When MoCl5 adsorbed on a full inhibitor layer of butanoic acid (bound by nPrCOOH → C4H7O* + O* + ½ H2; 4.0 per nm²) on clean (110) surface of tungsten (1.48 nm² periodic slab model) is calculated with r2SCAN+rVV10, the minimum Cl(molecule)–W(surface) distance is 2.54 Å, the height of the precursor's Mo relative to the undisturbed layer's topmost non-H atom is -1.8 Å and the Bader charge of the adsorbate is -0.93 e.